Simulation summary

We ran r2SCAN on Sr2Zn4AlSn3 (space group P-4m2) and found that its energy of formation is -0.4 eV/atom.
When Sn2Pd2Ba (space group C2/m) is calculated with r2SCAN, the energy of formation is -0.7 eV/atom.
We ran r²SCAN+rVV10 on GaBr3 (space group P21/c) and found that its energy of formation is -0.9 eV/atom. Experimentally, GaBr3 (phase not stated) has a formation enthalpy of -386.6 kJ/mol (298 K).
We ran r2SCAN on Ti2Sr2SbAsOF2 (space group I4mm) and found that its energy of formation is -2.6 eV/atom.